First-principles data

r²SCAN run on Si substituting for Hf in a stack of amorphous HfO₂ sandwiched between TaN(001) electrodes, 2.4 Å from the electrode's outer plane at interface 1, at a site bonded to 1 N + 6 O, 8.0×10¹³ per cm² (remark: one site in one model) finished: number of electrons the electrode gains from the defect, from Bader analysis = 1.34, Si–O bond length, the shortest bond of the Si atom = 1.66 Å, net atomic charge of Si from Bader analysis = 3.27 e
r2SCAN + T-matrix and Boltzmann transport run on c-Si, Ta on a lattice site (TaSi), charge +1, Ta relaxed off the site, no free-carrier scattering, 1e20 defects/cm³ (remark: this method missed its lab check on dopants that give free carriers) finished: lattice thermal conductivity at room temperature with a boundary scattering length of 20 nm = 11.3 W/mK, lattice thermal conductivity at room temperature with a boundary scattering length of 100 nm = 18.4 W/mK, lattice thermal conductivity at room temperature with a boundary scattering length of 1000 nm = 24.6 W/mK
r2SCAN on r2SCAN+rVV10 geometries run on O-covered Mo(110) (0.50 ML, threefold sites, 2×1), intact adsorbed 1,2,4-triazole, coverage 0.89 per nm² finished: work function (WF) of the surface with the adsorbed species = 4.54 eV
r²SCAN run on amorphous multicomponent oxide with In, Ga and Zn cations in a mole ratio of 5:1:6, In atom (bonded to 6 O; to 5 O without the defect; 3.33 Å from the defect) at interstitial H (charge -1; as H on metal; nearest metals Zn at 1.7 Å, Zn at 1.7 Å, Zn at 1.8 Å, In at 2.9 Å and Zn at 3.3 Å) (remark: not checked against measurements; a learned potential made the glass; usually not the lowest form at this charge; includes a lasting rearrangement of the glass; without the cell's charged background, about 0.2 eV higher per unit of positive charge; with the core hole its sign may differ) finished: In 1s binding energy shift in the initial-state approximation, relative to the In mean in the pristine film = 0.32 eV, initial-state In 1s core-level binding energy shift relative to the same atom in the defect-free structure = -0.09 eV